Calculated properties

PBEsol+D3(BJ) run on AuBiAs (P213), neutral Bi_{i}, supercell size: 24 atoms, reference: pure elements (remark: doubtful: it includes the strain energy of another functional's geometry) finished: ΔE_f = 1.2 eV
r²SCAN+D3(BJ) run on Ta2W2S7Te (P1), neutral S vacancy (site 6 of 7), 24-atom cell, from the pure elements finished: ΔE_f = 3.2 eV
r2SCAN meta-GGA run on Ga3Al3P4As2 (P3m1), neutral V_{Ga} (site 1 of 3), supercell size: 48 atoms, reference: pure elements finished: ΔE_f = 4.6 eV
MS-PBEl run on Ga2Al3BAs6 (Pm), neutral V_{Ga} (site 1 of 2), supercell size: 24 atoms, reference: pure elements (remark: doubtful: it includes the strain energy of another functional's geometry) finished: ΔE_f = 2.4 eV
r²SCAN+D4 run on Mg2Zn2Se3Te (Cm), neutral V_{Te}, supercell size: 32 atoms, reference: pure elements (remark: doubtful: it includes the strain energy of another functional's geometry) finished: ΔE_f = 3.5 eV
r2SCAN meta-GGA run on Hf2WIrO8 (Cmmm), neutral B_{i}, supercell size: 24 atoms, reference: pure elements (remark: doubtful) finished: ΔE_f = 1.0 eV
r2SCAN meta-GGA run on Cu3SiTe4 (I-42m), neutral V_{Si}, supercell size: 32 atoms, reference: pure elements finished: ΔE_f = 1.8 eV
DFT (PBEsol) run on KNaS (P4/nmm), neutral V_{K}, supercell size: 24 atoms, reference: pure elements finished: ΔE_f = 3.0 eV
r²SCAN+rVV10 run on WNbS4 (P-6m2), neutral W vacancy, 24-atom cell, from the pure elements (remark: doubtful: it includes the strain energy of another functional's geometry) finished: ΔE_f = 6.4 eV
r2SCAN meta-GGA run on ZnGa5O8 (I-4m2), neutral Zn_{Ga} (4-fold site), supercell size: 28 atoms, reference: pure elements finished: ΔE_f = -1.8 eV
rVV10 run on W2VReS8 (Imm2), neutral Re-on-S antisite (site 4 of 4), 24-atom cell, from the pure elements finished: ΔE_f = 5.9 eV
r2SCAN meta-GGA run on Ga2NP (P-4m2), neutral V_{P}, supercell size: 32 atoms, reference: pure elements finished: ΔE_f = 2.7 eV